WFe2Al(110) slab (P4/mmm, tetragonal), 8.1 Å thick
functional: optB86b-vdW
vacuum work function: 4.93 eV

tungsten hemiboride (I4/mcm, tetragonal), substitutional Ga on the B site (Ga_B), 1 out of 8
functional: HSE06
substitution energy E_sub: 2.58 eV

CaPtAs (P-6m2, hexagonal)
functional: SG4
electronic DOS in a window of about ±0.2 eV centered on the Fermi energy: 0.513 states/eV per atom

MgPt2Ga2 (Pmmn, orthorhombic)
functional: PBEsol
average volume per atom: 16.6 Å³/atom

YBiO2I2, 2D form
functional: r2SCAN
remark: doubtful
ionization potential (IP): 6.52 eV

LaRhNiP2(100) slab (P4/nmm, tetragonal), 6.1 Å thick
functional: HISS
remark: doubtful: it includes the strain energy of another functional's geometry
surface formation energy: 1.12 J m⁻²

TaRh6Pt5 (Cmmm), (010) surface, 5.8 Å film
functional: LDA
electronic DOS in a window of about ±0.2 eV centered on the Fermi energy: 1.524 states/eV per atom

TaNb2Mo3 (Pmma), neutral Nb-on-Ta antisite, 24-atom cell
functional: PBEsol
electronic DOS in a window of about ±0.4 eV centered on the Fermi energy: 0.715 states/eV per atom

MnSn(10-11) slab (P6/mmm, hexagonal), 10.6 Å thick
functional: r2SCAN
vacuum work function: 4.36 eV

Au5Ag(10-10) slab (P-62m, hexagonal), 8.6 Å thick
functional: SevenNet-0 (machine-learned potential)
surface formation energy: 0.86 J m⁻²

LaPtGa2, (001) film, about 9 Å thick (on the ordered crystal's own axes)
functional: r2SCAN
electronic DOS in a window of about ±0.2 eV centered on the Fermi energy: 0.919 states/eV per atom

ScSe2 (P-1)
functional: HSE06+D3
conduction-band effective mass: 0.48 m0

Hf4MnFe3 (P4/mmm)
functional: PBEsol
unit-cell parameter a: 3.100 Å
lattice constant c: 12.42 Å
density: 13.02 g/cm^3
mean nearest-neighbour distance: 2.675 Å
minimum interatomic distance: 2.666 Å

Mg2Cd3S5 (R3m), Ag substituting for Mg (site 1 of 2), 1 in 8
functional: r2SCAN
total magnetic moment per cell: 0.999 μB
maximum site-projected spin moment: 0.188 μB

BiRhBr6 (C2, monoclinic), 2D form, 2L
functional: HISS
conduction-band effective mass: 4.35 m0

Ag9Cu (P4/m, tetragonal)
functional: HSE12
remark: doubtful: the k-mesh, or the interpolation on it, may be too coarse
electronic DOS in a window of about ±0.2 eV centered on the Fermi energy: 0.227 states/eV per atom

VSnS2Se2 (Cm), N substituting for Se (next to 1 Sn and 2 V), 1 in 12
functional: HSE06+D3(BJ)
total magnetic moment per cell: 5.268 μB
maximum site-projected spin moment: 1.463 μB

permingeatite (Cu3SbSe4), substitutional Mn on the Sb site (Mn_Sb), 1 out of 4
functional: r2SCAN
substitution energy E_sub: -1.19 eV

CuIn4(001) slab (P4/nbm, tetragonal), 17.3 Å thick
functional: SG4
calculated energy band gap: 0.00 eV

SrIr6SiAs3 (P-6m2), neutral Ir vacancy (10-fold site), 33-atom cell, from the pure elements
functional: r2SCAN+SOC
remark: doubtful: it includes the strain energy of another functional's geometry
formation energy: 0.41 eV

MgCd6HgTe8 (Pm, monoclinic), substitutional Br on the Te site (Br_Te) (site 7 of 8), 1 out of 16
functional: HSE06
calculated widest gap in the density of states around E_F: 1.106 eV
calculated gap between the highest occupied and lowest unoccupied levels: 0.000 eV

MgCdO2 (Pmmn), neutral O vacancy (next to 2 Cd and 4 Mg), 32-atom cell, from the pure elements
functional: HSE06
formation energy: 4.39 eV

HfNb11(010) slab (Cmmm, orthorhombic), 20.9 Å thick
functional: r2SCAN+SOC
electronic DOS in a window of about ±0.2 eV centered on the Fermi energy: 1.379 states/eV per atom

La2VPt3Si4 (P-4m2, tetragonal), neutral interstitial Pt (Pt_i), supercell of 30 atoms
functional: r2SCAN
remark: doubtful
maximum atomic displacement in the host lattice: 1.950 Å

magnesium aluminium oxide spinel, substitutional Se on the O site (Se_O), 1 out of 32
functional: DD-RSH-CAM
calculated widest gap in the density of states around E_F: 7.102 eV
calculated gap between the highest occupied and lowest unoccupied levels: 7.102 eV

AgBiF4 (P4/mmm), (101) surface, 6.5 Å film
functional: PET-MAD-S 1.6 (machine-learned potential)
surface formation energy: 0.35 J m⁻²

BaSrPtZn(11-20) slab (R3m, rhombohedral), 4.4 Å thick
functional: HSE06
vacuum work function: 2.48 eV

NaLiMgZrSe4 (P2/m, monoclinic)
functional: r2SCAN
calculated energy band gap: 0.91 eV

UPt(11-20) slab (R-3m, rhombohedral), 8.5 Å thick
functional: MACE-MPA-0 (machine-learned potential)
surface formation energy: 1.49 J m⁻²

Pt4S3Se5, 2D form
functional: HISS
remark: doubtful
EA: 3.99 eV

LaIrPdGa2 (P4/nmm, tetragonal), neutral vacant Ga site (Vac_Ga) (5-fold site), supercell of 30 atoms
functional: PBEsol
average outward relaxation of the first-neighbor shell around the defect: -0.456 Å
maximum atomic displacement in the host lattice: 1.296 Å

TaTiCo4Al10 (C2/m, monoclinic)
functional: r2SCAN+rVV10
calculated energy band gap: 0.00 eV